DFT results

| Formula | Space group | Functional | Result |
|---|---|---|---|
| (H₃O)₂MgZr₂(SO₄)₆·2H₂O | P1 | r2SCAN+SOC | valence spin splitting 0.00 meV; conduction spin splitting 39 meV |
| SnZrBr₆ | C2/m | r2SCAN+SOC | valence spin splitting 0.00 meV; valence spin splitting coefficient α 0.00 eV Å; conduction spin splitting 0.00 meV; conduction spin splitting coefficient α 0.00 eV Å |
| ZnSrPoO | P6₃mc | r2SCAN+SOC | valence spin splitting 0.00 meV; conduction spin splitting 34 meV; conduction spin splitting coefficient α 1.3 eV Å |
| Sc₂O₂Se | Fddd | r2SCAN+SOC | valence spin splitting 0.00 meV; valence spin splitting coefficient α 0.00 eV Å; conduction spin splitting 0.00 meV; conduction spin splitting coefficient α 0.00 eV Å |
| Bi₆ZnO₁₅P₂ | C2 | r2SCAN+SOC | valence spin splitting 5 meV; conduction spin splitting 5 meV |
| TlSrBr3 | P21/m | r2SCAN+SOC | valence spin splitting 0.00 meV; valence spin splitting coefficient α 0.00 eV Å; conduction spin splitting 0.00 meV; conduction spin splitting coefficient α 0.00 eV Å |
| scheelite-type TcCsO₄ | I4₁/a | r2SCAN+SOC | valence spin splitting 0.00 meV; valence spin splitting coefficient α 0.00 eV Å; conduction spin splitting 0.00 meV; conduction spin splitting coefficient α 0.00 eV Å |
| PbKIF₂ | Cmcm | r2SCAN+SOC | valence spin splitting 0.00 meV; valence spin splitting coefficient α 0.00 eV Å; conduction spin splitting 0.00 meV; conduction spin splitting coefficient α 0.00 eV Å |
| HgSr₄F₁₀ | I4/m | r2SCAN+SOC | valence spin splitting 0.00 meV; valence spin splitting coefficient α 0.00 eV Å; conduction spin splitting 0.00 meV; conduction spin splitting coefficient α 0.00 eV Å |
| Ta₂Sr₃Li₆O₁₁ | Pmma | r2SCAN+SOC | valence spin splitting 0.00 meV; valence spin splitting coefficient α 0.00 eV Å; conduction spin splitting 0.00 meV; conduction spin splitting coefficient α 0.00 eV Å |
| Tl2GeCl4F2 | C2/m | r2SCAN+SOC | valence spin splitting 0.00 meV; valence spin splitting coefficient α 0.00 eV Å; conduction spin splitting 0.00 meV; conduction spin splitting coefficient α 0.00 eV Å |
| C10H7Br5O2 | Cc | r2SCAN+SOC | valence spin splitting 4 meV; valence spin splitting coefficient α 0.05 eV Å; conduction spin splitting 0.00 meV |
| HfCu₂Cs₂Te₄ | C222 | r2SCAN+SOC | valence spin splitting 13 meV; valence spin splitting coefficient α 0.15 eV Å; conduction spin splitting 0.00 meV; conduction spin splitting coefficient α 0.14 eV Å |
| 19H-SiC | P3m1 | r2SCAN+SOC | valence spin splitting 0.00 meV; conduction spin splitting 0.00 meV |
| Pb4SeS3 | R-3m | r2SCAN+SOC | valence spin splitting 0.00 meV; valence spin splitting coefficient α 0.00 eV Å; conduction spin splitting 0.00 meV; conduction spin splitting coefficient α 0.00 eV Å |
| C15H8F5NO3 | P21 | r2SCAN+SOC | valence spin splitting 0.00 meV; conduction spin splitting 0.00 meV |
| AuLi₃S₂ | Ibam | r2SCAN+SOC | valence spin splitting 0.00 meV; valence spin splitting coefficient α 0.00 eV Å; conduction spin splitting 0.00 meV; conduction spin splitting coefficient α 0.00 eV Å |
| BaAgZrF7 | Pnma | r2SCAN+SOC | valence spin splitting 0.00 meV; valence spin splitting coefficient α 0.00 eV Å; conduction spin splitting 0.00 meV; conduction spin splitting coefficient α 0.00 eV Å |
| ScBi₂Na₃S₆ | C2/m | r2SCAN+SOC | valence spin splitting 0.00 meV; valence spin splitting coefficient α 0.00 eV Å; conduction spin splitting 0.00 meV; conduction spin splitting coefficient α 0.00 eV Å |
| C30H36S4 | P-1 | r2SCAN+SOC | valence spin splitting 0.00 meV; valence spin splitting coefficient α 0.00 eV Å; conduction spin splitting 0.00 meV; conduction spin splitting coefficient α 0.00 eV Å |
| Rb₂SCl₄ | I4/mmm | r2SCAN+SOC | valence spin splitting 0.00 meV; valence spin splitting coefficient α 0.00 eV Å; conduction spin splitting 0.00 meV; conduction spin splitting coefficient α 0.00 eV Å |
| Ca₃SbP | Pmmn | r2SCAN+SOC | valence spin splitting 0.00 meV; valence spin splitting coefficient α 0.00 eV Å; conduction spin splitting 0.00 meV; conduction spin splitting coefficient α 0.00 eV Å |
| CaP₂F₁₂ | P4̄m2 | r2SCAN+SOC | valence spin splitting 0.00 meV; conduction spin splitting 0.00 meV |
| Sr₄Ba₃O₇ | Immm | r2SCAN+SOC | valence spin splitting 0.00 meV; valence spin splitting coefficient α 0.00 eV Å; conduction spin splitting 0.00 meV; conduction spin splitting coefficient α 0.00 eV Å |